Calculated properties

At the r2SCAN level, U<sub>2</sub>N<sub>2</sub>Te (I4/mmm) shows a Bader volume averaged over U sites of 19.1 Å³, a Bader volume averaged over N sites of 12.2 Å³ and a Bader volume averaged over Te sites of 35.3 Å³. At the r2SCAN level, LiPuNS (R-3m) shows a Bader volume averaged over Li sites of 3.4 Å³, a Bader volume averaged over Pu sites of 17.6 Å³, a Bader volume averaged over N sites of 13.3 Å³ and a Bader volume averaged over S sites of 30.5 Å³. According to r2SCAN, Ni4Pd5 (I4/mmm) has a Bader volume averaged over Ni sites of 11.2 Å³ and a Bader volume averaged over Pd sites of 15.0 Å³. According to r2SCAN+rVV10, CsCe2Se6 (Immm) has a Bader volume averaged over Cs sites of 37.6 Å³, a Bader volume averaged over Ce sites of 19.5 Å³ and a Bader volume averaged over Se sites of 32.5 Å³. At the r2SCAN level, the Yb-Ni compound YbNi<sub>3</sub> (R-3m) shows a Bader volume averaged over Yb sites of 14.4 Å³ and a Bader volume averaged over Ni sites of 13.7 Å³. At the r2SCAN level, lanthanum cerium copper sulfide (La<sub>2</sub>CeCuS<sub>5</sub>) (Cmc2<sub>1</sub>) shows a Bader volume averaged over La sites of 20.8 Å³, a Bader volume averaged over Ce sites of 19.7 Å³, a Bader volume averaged over Cu sites of 13.1 Å³ and a Bader volume averaged over S sites of 26.3 Å³. At the r2SCAN+rVV10 level, rubidium uranium neptunium sulfide (Rb<sub>4</sub>UNp<sub>3</sub>S<sub>8</sub>) (R-3m) shows a Bader volume averaged over Rb sites of 27.7 Å³, a Bader volume averaged over U sites of 21.6 Å³, a Bader volume averaged over Np sites of 21.5 Å³ and a Bader volume averaged over S sites of 32.4 Å³. At the r2SCAN+rVV10 level, Rb3Pa2PuTe6 (C2/m) shows a Bader volume averaged over Rb sites of 29.7 Å³, a Bader volume averaged over Pa sites of 24.8 Å³, a Bader volume averaged over Pu sites of 24.7 Å³ and a Bader volume averaged over Te sites of 49.3 Å³. At the r2SCAN+rVV10 level, C<sub>26</sub>H<sub>30</sub>Co<sub>2</sub>N<sub>16</sub>O<sub>6</sub> (P-1) shows a Bader volume averaged over Co sites of 9.2 Å³, a Bader volume averaged over C sites of 9.5 Å³, a Bader volume averaged over O sites of 16.2 Å³, a Bader volume averaged over N sites of 13.4 Å³ and a Bader volume averaged over H sites of 6.0 Å³. According to r2SCAN+U, CaCoO<sub>5</sub>As (P2<sub>1</sub>2<sub>1</sub>2<sub>1</sub>) has a Bader volume averaged over Ca sites of 12.1 Å³, a Bader volume averaged over Co sites of 7.8 Å³, a Bader volume averaged over As sites of 7.5 Å³ and a Bader volume averaged over O sites of 14.1 Å³. According to r2SCAN+rVV10, plutonium antimonide (PuSb) (P4/mmm) has a Bader volume averaged over Pu sites of 22.9 Å³ and a Bader volume averaged over Sb sites of 30.7 Å³. At the r2SCAN level, the La-Fe-Al compound LaFe<sub>2</sub>Al<sub>3</sub> (P6/mmm) shows a Bader volume averaged over La sites of 22.2 Å³, a Bader volume averaged over Fe sites of 20.2 Å³ and a Bader volume averaged over Al sites of 14.9 Å³. According to r2SCAN, NbCe<sub>3</sub>O<sub>4</sub>S<sub>3</sub> (Pbam) has a Bader volume averaged over Ce sites of 18.3 Å³, a Bader volume averaged over Nb sites of 10.5 Å³, a Bader volume averaged over O sites of 13.4 Å³ and a Bader volume averaged over S sites of 26.1 Å³. At the r2SCAN level, the Sr-Al compound Sr<sub>3</sub>Al<sub>2</sub> (Cmmm) shows a Bader volume averaged over Al sites of 43.5 Å³. At the r2SCAN+U level, SrEuMnO4 (I4mm) shows a Bader volume averaged over Sr sites of 15.7 Å³, a Bader volume averaged over Eu sites of 16.4 Å³, a Bader volume averaged over Mn sites of 6.8 Å³ and a Bader volume averaged over O sites of 12.9 Å³. At the r2SCAN level, lithium copper plutonium sulfide (LiCuPu<sub>2</sub>S<sub>5</sub>) (Cmc2<sub>1</sub>) shows a Bader volume averaged over Li sites of 3.4 Å³, a Bader volume averaged over Cu sites of 11.7 Å³, a Bader volume averaged over Pu sites of 18.8 Å³ and a Bader volume averaged over S sites of 23.2 Å³. According to r2SCAN, LiLaPu2N4 (Cmcm) has a Bader volume averaged over Li sites of 2.7 Å³, a Bader volume averaged over La sites of 19.7 Å³, a Bader volume averaged over Pu sites of 16.7 Å³ and a Bader volume averaged over N sites of 14.5 Å³. According to r2SCAN+rVV10, Rb2KEuCl6 (R-3m) has a Bader volume averaged over Rb sites of 30.4 Å³, a Bader volume averaged over K sites of 20.4 Å³, a Bader volume averaged over Eu sites of 16.5 Å³ and a Bader volume averaged over Cl sites of 36.2 Å³. According to r2SCAN, calcium nickel nitride (CaNiN) (P4<sub>2</sub>/mmc) has a Bader volume averaged over Ca sites of 12.6 Å³, a Bader volume averaged over Ni sites of 17.6 Å³ and a Bader volume averaged over N sites of 13.7 Å³. According to r2SCAN, the Co-Ni-Pd compound Co<sub>2</sub>NiPd<sub>8</sub> (C2/m) has a Bader volume averaged over Co sites of 10.9 Å³, a Bader volume averaged over Ni sites of 11.2 Å³ and a Bader volume averaged over Pd sites of 15.2 Å³. According to r2SCAN+rVV10, CeNa<sub>3</sub>Sb<sub>2</sub>Te<sub>6</sub> (C2/m) has a Bader volume averaged over Na sites of 10.3 Å³, a Bader volume averaged over Ce sites of 22.9 Å³, a Bader volume averaged over Sb sites of 25.0 Å³ and a Bader volume averaged over Te sites of 46.7 Å³. At the r2SCAN level, the Co-Ni-Pd compound CoNiPd<sub>6</sub> (P4/mmm) shows a Bader volume averaged over Co sites of 10.9 Å³, a Bader volume averaged over Ni sites of 11.2 Å³ and a Bader volume averaged over Pd sites of 15.1 Å³. At the r2SCAN level, iron aluminum silicide (FeAl<sub>2</sub>Si<sub>2</sub>) (C2/m) shows a Bader volume averaged over Fe sites of 19.6 Å³, a Bader volume averaged over Al sites of 7.0 Å³ and a Bader volume averaged over Si sites of 18.1 Å³. According to r2SCAN, CaCrPa2O8 (Cmmm) has a Bader volume averaged over Ca sites of 11.9 Å³, a Bader volume averaged over Cr sites of 7.2 Å³, a Bader volume averaged over Pa sites of 16.0 Å³ and a Bader volume averaged over O sites of 14.1 Å³. According to r2SCAN, the Ta-Nb-Ni compound TaNbNi<sub>14</sub> (P4/mmm) has a Bader volume averaged over Ta sites of 12.2 Å³, a Bader volume averaged over Nb sites of 11.9 Å³ and a Bader volume averaged over Ni sites of 11.2 Å³. According to r2SCAN, cobalt nickel germanide (Co<sub>4</sub>Ni<sub>15</sub>Ge) (P4/mmm) has a Bader volume averaged over Co sites of 10.4 Å³, a Bader volume averaged over Ni sites of 10.7 Å³ and a Bader volume averaged over Ge sites of 12.4 Å³. At the r2SCAN+rVV10 level, C<sub>4</sub>H<sub>8</sub>Cl<sub>2</sub>CoO<sub>2</sub> (C2/c) shows a Bader volume averaged over Co sites of 10.1 Å³, a Bader volume averaged over H sites of 6.2 Å³, a Bader volume averaged over C sites of 7.4 Å³, a Bader volume averaged over O sites of 10.6 Å³ and a Bader volume averaged over Cl sites of 29.6 Å³. At the r2SCAN level, the Ca-La compound CaLa<sub>5</sub> (P-62m) shows a Bader volume averaged over Ca sites of 19.0 Å³ and a Bader volume averaged over La sites of 42.6 Å³. At the r2SCAN+U+rVV10 level, Rb3Ag2CuCl8 (C2/m) shows a Bader volume averaged over Rb sites of 27.9 Å³, a Bader volume averaged over Ag sites of 22.4 Å³, a Bader volume averaged over Cu sites of 11.0 Å³ and a Bader volume averaged over Cl sites of 30.8 Å³. According to r2SCAN+U+rVV10, Ti3AtCl7 (P1) has a Bader volume averaged over Ti sites of 10.5 Å³, a Bader volume averaged over At sites of 42.6 Å³ and a Bader volume averaged over Cl sites of 30.5 Å³. According to r2SCAN, Cu2FeSn3S8 (R-3m) has a Bader volume averaged over Cu sites of 14.6 Å³, a Bader volume averaged over Fe sites of 10.8 Å³, a Bader volume averaged over Sn sites of 14.8 Å³ and a Bader volume averaged over S sites of 24.5 Å³. At the r2SCAN level, Cu<sub>2</sub>CeLaO<sub>2</sub>Te<sub>2</sub> (Pm) shows a Bader volume averaged over La sites of 19.9 Å³, a Bader volume averaged over Ce sites of 19.4 Å³, a Bader volume averaged over Cu sites of 14.7 Å³, a Bader volume averaged over O sites of 13.5 Å³ and a Bader volume averaged over Te sites of 33.2 Å³.